Relaxed structures from a DFT study of the gas-phase protolysis Cu(acac)2 + (CH3)3CNH2 → Cu((CH3)3CNH)(acac) + Hacac; Hacac: acetylacetone (enol), acac: acetylacetonate

They can include metastable forms and fragments. Learned potentials proposed many of the starting structures.

A free molecule (9 C, 1 Cu, 17 H, 1 N and 2 O atoms, doublet), relaxed in ωB97X-D3(BJ):
30
pbc="F F F"
Cu -0.166 -0.187 -0.67
C -1.112 3.616 -0.335
H -1.67 3.881 -1.249
H -0.038 3.616 -0.578
H -1.302 4.398 0.418
C -1.542 2.235 0.184
C -0.742 1.873 1.438
H -1.036 0.876 1.806
H -0.915 2.602 2.246
H 0.337 1.856 1.213
C -3.047 2.234 0.499
H -3.288 2.981 1.273
H -3.634 2.478 -0.402
H -3.363 1.243 0.857
N -1.265 1.228 -0.84
H -1.784 1.441 -1.686
C 3.846 -1.421 -1.096
H 4.364 -2.368 -0.896
H 4.307 -0.617 -0.501
H 3.97 -1.152 -2.157
C 2.37 -1.483 -0.776
O 1.727 -0.407 -0.988
C 1.823 -2.682 -0.283
H 2.498 -3.528 -0.15
C 0.468 -2.87 0.049
C 0.015 -4.216 0.568
H -0.439 -4.08 1.562
H 0.835 -4.943 0.636
H -0.77 -4.609 -0.096
O -0.447 -1.993 -0.046

The reactants' complex (14 C, 1 Cu, 25 H, 1 N and 4 O atoms, doublet), relaxed in ωB97X-D3(BJ):
45
pbc="F F F"
Cu -0.812 0.447 0.604
C -3.374 -2.856 1.395
H -4.278 -2.36 1.782
H -3.551 -3.071 0.331
H -3.216 -3.795 1.943
C -2.208 -1.901 1.525
O -2.287 -0.848 0.828
C -1.15 -2.224 2.401
H -1.202 -3.171 2.938
C -0.125 -1.322 2.753
C 0.848 -1.699 3.849
H 0.68 -2.713 4.235
H 0.75 -0.974 4.672
H 1.875 -1.613 3.461
O 0.061 -0.181 2.237
C 1.267 4.142 0.333
H 2.283 3.743 0.188
H 1.168 4.402 1.398
H 1.138 5.044 -0.281
C 0.266 3.059 -0.003
O 0.353 2.01 0.704
C -0.65 3.266 -1.05
H -0.613 4.214 -1.585
C -1.612 2.317 -1.446
C -2.534 2.638 -2.602
H -2.4 1.877 -3.386
H -2.352 3.635 -3.025
H -3.577 2.569 -2.256
O -1.788 1.179 -0.918
C 2.064 -2.213 -2.002
H 1.381 -2.453 -2.834
H 2.1 -3.084 -1.327
H 3.072 -2.068 -2.422
C 1.59 -0.961 -1.25
C 1.519 0.233 -2.205
H 1.172 1.132 -1.678
H 2.508 0.44 -2.642
H 0.818 0.031 -3.032
C 2.526 -0.656 -0.078
H 2.187 0.237 0.466
H 3.555 -0.494 -0.436
H 2.544 -1.5 0.633
N 0.236 -1.161 -0.691
H -0.442 -1.313 -1.432
H 0.213 -1.984 -0.095
